Crystal & Symmetry & Case & Method & Remark & Result \\
\hline
L12 Fe3Ga & - & [001]–[110] shear strain: +1.5% & r2SCAN meta-GGA & without LO-TO splitting & highest-frequency Γ mode without LO–TO splitting 309 1/cm \\
Zr2TiPd2In3 & Amm2 & - & PET-OMat-S (machine-learned potential) & - & cell volume per atom 20 A^3/atom \\